Calculations on tungsten at an interstitial site (Wᵢ) in gallium nitride (spin state with total moment 1 μB for defect charge +3 and 2 μB for defect charge +2, metastable form of the defect at charge +2) with DD-r²SCAN + one-dimensional multiphonon theory with HSE06 coupling (remark: from an extrapolated curve; near or past the s-wave limit, so it only shows fast capture; depends on where the coupling is taken; such values missed their lab check badly, and real capture can be far faster) yield a direct multiphonon electron capture cross-section at 300 K, charge state +3 of 8.8e-16 cm².
With HISS + one-dimensional multiphonon theory with HSE06 coupling, we obtain for Se on O's site in monoclinic HfO2 (P21/c) (on the O site with 3 Hf neighbours at a mean 2.08 Å, net spin 0 μB at charge +2 and 1 μB at charge +1) (remark: it has rearranged away from the named sites; one charge is never the lowest (negative U); the host also self-traps holes; depends on where the coupling is taken; such values missed their lab check badly, and real capture can be far faster) a hole trapping cross-section at 300 K, direct multiphonon mechanism, trap charge +1 before capture of 2.4e-19 cm².
With HISS + one-dimensional multiphonon theory with HSE06 coupling, we obtain for P on C's site next to a vacancy of Si in 4H-SiC (P63mc) (on the hexagonal site of C and the quasi-cubic site of Si, net spin 1 μB at charge -2 and 0 μB at charge -3, in a metastable form at charge -3) (remark: the same atoms are lower as another defect; such values missed their lab check badly, and real capture can be far faster) a direct multiphonon electron capture cross-section at 300 K, charge state -2 of 2.4e-19 cm².